Simulation summary

r2SCAN+rVV10 predicts that Fm-3m BaS(100) on Pnma Rb2ZnCl4(001) has a work of separation of 0.313 J/m^2, a smallest cross-interface atomic separation of 3.21 Å and an interface dipole potential step ΔV of 0.628 eV.